Simulation summary

DFT-PBE run on YTaSi2 (Pmc2_1), hafnium atom occupying a tantalum lattice site (Hf_{Ta}), dopant: Hf, 25% finished: density of states within about 0.4 eV of the Fermi energy = 0.365 states/eV per atom
rev-vdW-DF2 run on PbO (Pmn2_1), sheet, layer count 2 finished: computed E_g = 2.05 eV [lab value: bulk PbO (α-PbO litharge, tetragonal, P4/nmm): band gap = 1.92 eV]
DFT-HSE06 run on Hf2TiSnS8 (P2/m), sheet, layer count 2 finished: ionization energy = 6.86 eV
DFT-PBEsol run on Al2NP (P3m1), (11-20) face, thickness t = 3.5 Å finished: ionization energy = 5.76 eV
DFT-PBE run on coesite (SiO2) (C2/c), nitrogen atom occupying an oxygen lattice site (N_{O}) (site 3 of 5), on 1 of 16 sublattice sites finished: total spin magnetic moment of the cell = 1 μ_B, maximum spin magnetic moment on a single atom = 0.566 μ_B
WC run on ZrWC2 (P-6m2), (11-20) face, thickness t = 9.3 Å finished: density of states within about 0.2 eV of the Fermi energy = 0.533 states/eV per atom
DFT-PBEsol run on LiCo3O6 (C2/m), neutral cobalt vacancy defect (Vac_{Co}) (site 2 of 2), 30 atoms per supercell, pure elements as reference (remark: doubtful) finished: formation enthalpy = 3.92 eV
MACE-MPA-0 (machine-learned potential) run on Al2PAs (R3m), neutral phosphorus antisite on the arsenic site (P_{As}), 52 atoms per supercell, pure elements as reference finished: formation enthalpy = -0.35 eV
DFT-PBEsol run on HfZrSe6, sheet finished: average nearest-neighbor distance = 2.547 Å, height difference Δz between the highest and lowest atoms = 6.138 Å, lattice constant a = 3.709 Å, unit-cell parameter b = 5.339 Å, average distance from Zr to its 8 nearest neighbors = 2.754 Å, average distance from Hf to its 8 nearest neighbors = 2.744 Å
DFT-PBEsol run on YIn2N3 (P-3m1) finished: lattice constant a = 3.366 Å, unit cell dimension c = 8.001 Å
DFT-HSE06 run on TiGe2O6 (C2), (001) face, thickness t = 17.3 Å finished: ionization energy = 9.57 eV
DFT-r2SCAN run on rock salt SrTe, mercury atom occupying a strontium lattice site (Hg_{Sr}), on 1 of 16 sublattice sites finished: lattice constant a = 6.680 Å, ⟨d_NN⟩ (dopant site, 6-fold coordination) = 3.237 Å, volume change per atom = -1.131 %